amorphous MoO3 with 4.1 OH/nm² (model of the native oxide on Mo), reaction Ru(tmm)(CO)3 → Ru(tmm)(CO)2* + CO (Ru(tmm)(CO)3 = tricarbonyl(trimethylenemethane)ruthenium) at a full inhibitor layer of (dimethylamino)trimethylsilane (bound by SiMe3(NMe2) + H* → SiC3H9* + C2H7N; 2.7 per nm²), 1.46 nm² cell; r2SCAN+rVV10 (remark: not checked against measurements; one patch of a glass that a learned potential made); shift of the transition-state energy by the inhibitor (inhibited less uninhibited surface, each at its best site): 0.74 eV
a-HfO2 with 6.7 F/nm², reaction [C2H6N]* + MoCl5 → Cl* + [C2H6N]MoCl4 at a full inhibitor layer of (dimethylamino)trimethylsilane (bound by SiMe3(NMe2) + F* → C2H6N* + SiC3H9F; 2.5 per nm²), 1.19 nm² cell; rev-vdW-DF2//r2SCAN+rVV10 (remark: not checked against measurements; an unconfirmed saddle; one patch of a glass that a learned potential made; the slab has a lower form); transition-state energy (relative to the separated reactants): 0.08 eV; activation barrier (from the adsorbed state): 0.87 eV
pristine Ru(0001), bis(cyclopentadienyl)nickel adsorbed on a full inhibitor layer of (dimethylamino)trimethylsilane (bound by SiMe3(NMe2) → SiC5H14N* + ½ H2; 1.9 per nm²), less one molecule per cell,, 1.57 nm² cell; transition-state theory on rev-vdW-DF2//r2SCAN+rVV10 (remark: not checked against measurements; with estimated vibrations); Arrhenius activation energy of molecular desorption (250 °C): 3.70 eV; log10 of the rate constant of molecular desorption in s⁻¹ (150 °C): -24.6; log10 of the rate constant of molecular desorption in s⁻¹ (250 °C): -16.1; log10 of the rate constant of molecular desorption in s⁻¹ (350 °C): -10.4
methylated amorphous SiO2 (a model of SiOCH), with 2.8 Si-CH3 and 1.4 OH per nm², carrying the product of O-H* + Mo(NMe2)4 → O-Mo(NMe2)3* + HNMe2, H2 adsorbed, 1.45 nm² cell, gas at 10 Pa; transition-state theory on rev-vdW-DF2//r2SCAN+rVV10 (remark: not checked against measurements; a bond of the adsorbed molecule is much longer than in the gas; one patch of a glass that a learned potential made; the slab may have a lower form); log10 of the equilibrium fractional coverage by the intact molecule, ignoring reactions (250 °C): -9.7
clean TiN(100) surface, reaction C4H12NSi* → CH3* + C3H9NSi* at a full inhibitor layer of bis(dimethylamino)dimethylsilane (bound by SiMe2(NMe2)2 → SiC4H12N* + C2H6N*; 1.1 per nm²), 1.78 nm² cell; r2SCAN+rVV10; Bader charge of the reacting Ti atom at the transition state: 1.87 e; Bader charge of the reacting Si atom at the transition state: 2.16 e; Bader charge of the reacting C atom at the transition state: -0.53 e; Bader charge of the reacting N atom at the transition state: -1.48 e
pristine Mo(110), MoCl5 adsorbed on a full inhibitor layer of benzoic acid (bound by PhCOOH → C7H5O2* + ½ H2; 2.0 per nm²), less one molecule per cell,, 1.54 nm² cell; transition-state theory on rev-vdW-DF2//r2SCAN+rVV10 (remark: not checked against measurements; the adsorbed precursor has a lower state, perhaps behind a barrier; with estimated vibrations); Arrhenius activation energy of molecular desorption (400 °C): 6.06 eV; log10 of the rate constant of molecular desorption in s⁻¹ (250 °C): -40.3; log10 of the rate constant of molecular desorption in s⁻¹ (400 °C): -27.3; log10 of the rate constant of molecular desorption in s⁻¹ (550 °C): -19.1
(0001)-oriented β-Si3N4 surface functionalized with chlorine at 6.0 atoms/nm² and NH at 6.0 groups/nm², reaction Cl* + RuO4 → RuO4Cl* (bound by one of its O in the place of that Cl), 1.50 nm² cell; optB88-vdW//r2SCAN+rVV10 (remark: r2SCAN+rVV10 missed its lab check on barriers; a lower path may exist); activation barrier (from the adsorbed state): 1.71 eV; transition-state energy (relative to the separated reactants): 1.39 eV
Si(100)-(2×1), with one H on each dimer atom, carrying the product of Si-H* + Ru(EtCp)(dmpd) → Si-Ru(EtCp)* + Hdmpd, reaction Ru(EtCp)* + H2 → RuH* + EtCpH, 1.18 nm² cell, gas at 10 Pa; transition-state theory on r2SCAN+rVV10 (remark: not checked against measurements; other bonds change too; the reference surface relaxed to a lower form); Arrhenius activation energy of desorption of the gaseous product (250 °C): 2.31 eV; log10 of the prefactor of desorption of the gaseous product in s⁻¹ (250 °C): 18.9; log10 of the rate constant of desorption of the gaseous product in s⁻¹ (250 °C): -3.3
a-Al2O3, 7.2 OH·nm⁻², with O-Ru(C5H5)* from ruthenocene (O-H* + RuCp2 → O-Ru(C5H5)* + CpH), reaction Ru(C5H5)* + H2 → RuH(C5H5)* + H* (with that H on an atom that held the fragment), 1.11 nm² cell; rev-vdW-DF2//r2SCAN+rVV10 (remark: not checked against measurements; a bond of the adsorbed molecule is much longer than in the gas; one patch of a glass that a learned potential made; the slab has a lower form); activation barrier (from the adsorbed state): 1.00 eV
pristine W(110), reaction Hf(NMe2)4 → C8H23HfN4* + H* (by C-H scission; Hf(NMe2)4 = tetrakis(dimethylamido)hafnium) at a full inhibitor layer of pentanenitrile (bound by BuCN → C5H8N* + ½ H2; 2.7 per nm²), 1.48 nm² cell, gas at 10 Pa; transition-state theory on r2SCAN+rVV10 (remark: not checked against measurements; a product has no bond to the surface, and might desorb; assumes that the H is carried off; with estimated vibrations); log10 of the net rate per site in s⁻¹, ignoring competing reactions (150 °C): -8.0; log10 of the net rate per site in s⁻¹, ignoring competing reactions (250 °C): -7.8; log10 of the net rate per site in s⁻¹, ignoring competing reactions (350 °C): -7.6
Si0.5Ge0.5(100) with Si–Ge dimers each carrying OH on the Si and H on the Ge, the OH alternating sides along the row, reaction O-H* + HfCl4 → O-HfCl3* + HCl, 1.22 nm² cell, gas at 10 Pa; transition-state theory on r2SCAN+rVV10 (remark: this method missed its lab check on sticking probabilities; one random arrangement of the alloy); Arrhenius activation energy of the reaction from the adsorbed state (250 °C): 0.61 eV; log10 of the prefactor of the reaction from the adsorbed state in s⁻¹ (250 °C): 12.8; log10 of the rate constant of the reaction from the adsorbed state in s⁻¹ (250 °C): 7.0; log10 of the reverse rate constant in s⁻¹ (250 °C): 9.5; log10 of the reaction probability per collision (250 °C): -0.1
bare Cu(111), reaction RuO4 → RuO3* + O* at a full inhibitor layer of octylphosphonic acid (bound by OctPO3H2 → PC8H18O3* + ½ H2; 5.4 per nm²), 1.48 nm² cell, gas at 10 Pa; transition-state theory on rev-vdW-DF2//r2SCAN+rVV10 (remark: not checked against measurements; a higher saddle may lie on the way; the inhibitors move aside, over an unknown barrier; with estimated vibrations); log10 of the rate constant of the reaction from the adsorbed state in s⁻¹ (250 °C): -10.6
pristine Pt(111), reaction Hf(NMe2)4 → C8H23HfN4* + H* (by C-H scission; Hf(NMe2)4 = tetrakis(dimethylamido)hafnium) at a full inhibitor layer of butylphosphonic acid (bound by BuPO3H2 → PC4H10O3* + ½ H2; 4.8 per nm²), 1.67 nm² cell; optB88-vdW//r2SCAN+rVV10 (remark: not checked against measurements; from a constrained structure, not a true saddle; its electronic state is in doubt; other bonds change too); transition-state energy (relative to the separated reactants): 5.23 eV; activation barrier (from the adsorbed state): 6.61 eV; shift of the transition-state energy by the inhibitor (inhibited less uninhibited surface, each at its best site): 8.14 eV